Calculated properties

crystal & symmetry & theory & computed band gap [eV] \\
\hline
Ti3MoCuNi & I4/mmm & BEEF-vdW & 0.00 \\